amorphous Ga-Zn oxide (Ga:Zn = 1:2), Zn atom (bonded to 4 O at 1.92 to 2.09 Å), defect-free, quenched sample 6 by HSE06 on r²SCAN geometries (remark: such values missed their lab check; a learned potential made the glass) => C_Q (e²qQ/h) of ⁶⁷Zn 35.3 MHz
amorphous In-Zn mixed oxide with a molar In-to-Zn ratio of 5:1, Zn atom (bonded to 4 O; 3.69 Å from the defect) at an O vacancy (charge +2; the missing O was bonded to 4 In; nearest metals In at 2.4 Å, In at 2.4 Å, In at 2.5 Å, In at 2.6 Å and Zn at 3.7 Å) by r2SCAN (remark: such values missed their lab check; a learned potential made the glass; the sign means little, as η is near 1) => C_Q (e²qQ/h) of ⁶⁷Zn 15.4 MHz, asymmetry η_Q of the quadrupole coupling tensor 0.90
amorphous InGaZnO4 (cooled at 3 K/ps), Zn atom (bonded to 4 O; to 5 O without the defect; 3.36 Å from the defect) at an O vacancy holding two H (charge 0; as two H on metals; the missing O was bonded to 2 In and 2 Zn; nearest metals In at 2.0 Å, Zn at 2.0 Å, Zn at 2.2 Å, In at 2.7 Å and Ga at 3.3 Å) by HSE06 on r²SCAN geometries (remark: such values missed their lab check; a learned potential made the glass) => C_Q (e²qQ/h) of ⁶⁷Zn -27.8 MHz
amorphous In-Zn mixed oxide with a molar In-to-Zn ratio of 1:3, Zn atom (bonded to 4 O; 3.12 Å from the defect) at interstitial H (charge -1; as a hydroxyl; nearest metals Zn at 2.5 Å, Zn at 2.6 Å, Zn at 2.7 Å, Zn at 2.7 Å and In at 2.9 Å) by HSE06 on r²SCAN geometries (remark: such values missed their lab check; a learned potential made the glass; it may ionize in a larger cell; metals trap two of the electrons, and in HSE06 such forms are almost never as stable as charge +1; includes a lasting rearrangement of the glass) => C_Q (e²qQ/h) of ⁶⁷Zn 24.6 MHz
amorphous Ga-Zn mixed oxide with a molar Ga-to-Zn ratio of 2:1, Zn atom (bonded to 4 O and 1 H; to 4 O without the defect; 1.98 Å from the defect) at an O vacancy with one H 3.5 Å away (charge -1; as H on metal; the missing O was bonded to 2 Ga and 1 Zn; the metals nearest to the vacant site are Ga at 1.3 Å, Ga at 1.8 Å, Zn at 2.1 Å, Ga at 3.2 Å and Ga at 3.5 Å) by HSE06 on r²SCAN geometries (remark: such values missed their lab check; a learned potential made the glass; metals trap two of the electrons; the sign means little, as η is near 1) => C_Q (e²qQ/h) of ⁶⁷Zn 16.9 MHz
amorphous Ga-Zn mixed oxide with a molar Ga-to-Zn ratio of 1:1, Zn atom (bonded to 5 O and 1 H; to 4 O without the defect; 1.80 Å from the defect) at interstitial H (charge -1; as H on metal; nearest metals Zn at 1.6 Å, Zn at 1.8 Å, Ga at 3.1 Å, Ga at 3.2 Å and Zn at 3.3 Å) by r2SCAN (remark: such values missed their lab check; a learned potential made the glass; usually not the lowest form at this charge) => C_Q (e²qQ/h) of ⁶⁷Zn -18.5 MHz, asymmetry η_Q of the quadrupole coupling tensor 0.63
amorphous In-Zn mixed oxide with a molar In-to-Zn ratio of 1:5, Zn atom (bonded to 4 O at 1.94 to 2.03 Å), quenched structure 5, no defects by HSE06 on r²SCAN geometries (remark: such values missed their lab check; a learned potential made the glass) => C_Q (e²qQ/h) of ⁶⁷Zn 10.8 MHz
amorphous indium gallium zinc oxide with an atomic ratio of In:Ga:Zn = 5:1:6, Zn atom (bonded to 5 O; 3.95 Å from the defect) at interstitial H (charge -1; as H on metal; nearest metals In at 1.9 Å, In at 2.1 Å, Zn at 2.7 Å, Zn at 2.9 Å and In at 3.1 Å) by HSE06 on r²SCAN geometries (remark: such values missed their lab check; a learned potential made the glass; usually not the lowest form at this charge; the sign means little, as η is near 1) => C_Q (e²qQ/h) of ⁶⁷Zn 23.0 MHz